DFT results

Crystal	Symmetry	Method	Result	experimental value
cubic NiFe	Pm-3m	LAK	mean density of states in a window of roughly ±0.2 eV centred on EF 1.439 states/eV per atom; mean Fermi velocity ⟨vF⟩ 2.870 10⁵ m/s; DOS spin polarization near EF -80.56 %; largest on-site spin moment 3.246 Bohr magnetons	Fe0.5Ni0.5 (alloy, Fm-3m): ordered moment 2.54 μB (single crystal, for Fe, 300 K, disordered, neutron scattering)
monoclinic BaSc2ZrS4	C2/m	DFT-PBE	mean density of states in a window of roughly ±0.2 eV centred on EF 0.403 states/eV per atom	-